DFT results

Compound	Functional	E$_{ads}$(O) at 1/4 ML [eV]	Incremental adsorption energy of O from 1/4 to 1/2 ML coverage [eV]	Differential O chemisorption energy (1/2 → 1 ML) [eV]
monolayer Tc/Ir(111) surface with adsorbed oxygen	r²SCAN (VASP, cutoff ev: 600, free layers: 2, k points: 16, layers: 4)	-3.91	-3.56	-3.15